a free-standing (100) film of 6 cation layers cut from monoclinic (P21/c) Hf0.5Zr0.5O2, Hf and Zr in alternate planes, bare / r2SCAN+rVV10 (remark: not checked against measurements) / surface stress along the cell's 5.21 Å edge (positive if tensile): 0.75 N/m / surface stress perpendicular to the cell's 5.21 Å edge (positive if tensile): -0.53 N/m / magnitude of the shear surface stress along the cell's 5.21 Å edge: 0.00 N/m